Calculated properties

α-cristobalite SiO₂(101) slab terminated with OCH₃ at 4.9 groups/nm², reaction OMe* + MoCl5 → Cl* + MoCl4(OMe), 1.63 nm² cell, gas at 10 Pa / transition-state theory on HSE06-D3(BJ)//r²SCAN+rVV10 (remark: r2SCAN+rVV10 missed its lab check on sticking probabilities; an approximate top, which may be no true saddle; with estimated vibrations) / log10(r_net / s⁻¹) per site at 150 °C, competing reactions neglected: -8.0 / log10(r_net / s⁻¹) per site at 250 °C, competing reactions neglected: -6.9 / log10(r_net / s⁻¹) per site at 350 °C, competing reactions neglected: -6.2 / log10(r_net / s⁻¹) per site at 450 °C, competing reactions neglected: -5.6